DFT results

formula  space group  functional  bulk modulus [GPa]
monoclinic S3Sr  Pc, No. 7  PET-MAD-S 1.6 (machine-learned potential)  35